Simulation summary

[r2SCAN+rVV10] bare (100) face of TiN, reaction Co(CO)3(NO) → Co(CO)3* + NO* at a full inhibitor layer of butanethiol (bound by BuSH → C4H9S* + ½ H2; 5.6 per nm²), simulation cell cross-section 1.78 nm² (remark: other bonds change too; the inhibitors move aside, over an unknown barrier; the reference layer relaxed to a lower form): reacting Co-N distance at the transition state = 2.94 Å, reacting N-Ti distance at the transition state = 1.91 Å